DFT results

Task: estimate the NEVPT2 result for trigonal AlWReO$_8$ [P3m1].
Answer: position of the Cr³⁺ ⁴T_2 absorption band 1.93 eV and Cr(III) ⁴T1(F) vertical excitation energy 2.92 eV

Task: estimate the NEVPT2 result for trigonal AlMoReO$_8$ [P3m1] (ion: Cr3+, site: Al).
Answer: position of the Cr³⁺ ⁴T_2 absorption band 2.01 eV and Cr(III) ⁴T1(F) vertical excitation energy 3.02 eV

Q: What does NEVPT2 give for cubic Sr$_3$Sc$_2$Ge$_3$O$_{12}$ [Ia-3d]?
A: The position of the Cr³⁺ ⁴T_2 absorption band is 1.84 eV and the Cr(III) ⁴T1(F) vertical excitation energy is 2.81 eV.

Q: What does NEVPT2 give for Ra2ScGaO5 [P-6m2]?
A: The position of the Cr³⁺ ⁴T_2 absorption band is 2.11 eV and the Cr(III) ⁴T1(F) vertical excitation energy is 3.12 eV.

Q: What does NEVPT2 give for trigonal InGeAsO$_6$ [P312]?
A: The position of the Cr³⁺ ⁴T_2 absorption band is 1.42 eV and the Cr(III) ⁴T1(F) vertical excitation energy is 2.28 eV.

Q: What does NEVPT2 give for monoclinic wolframite ScNbO$_4$?
A: The position of the Cr³⁺ ⁴T_2 absorption band is 1.78 eV and the Cr(III) ⁴T1(F) vertical excitation energy is 2.79 eV.

Q: What does NEVPT2 give for orthorhombic Sr$_4$ScAl$_3$O$_{10}$ [Pnc2]?
A: The position of the Cr³⁺ ⁴T_2 absorption band is 1.90 eV and the Cr(III) ⁴T1(F) vertical excitation energy is 2.90 eV.

Task: estimate the NEVPT2 result for CrVO4-type InPO$_4$ (ion: Cr3+, site: In).
Answer: position of the Cr³⁺ ⁴T_2 absorption band 1.69 eV and Cr(III) ⁴T1(F) vertical excitation energy 2.74 eV